AM05 gives TiNbN2 [C2/m] a V/N of 10 Å^3/atom.